DFT results

Ba2AsTaO6 in P4/mmm by SevenNet-0 (machine-learned potential) -> ΔEf -2.48 eV atom⁻¹
ordered Nb0.5Ta0.5W in P4mm by DFT (PBEsol) -> ΔEf -0.07 eV atom⁻¹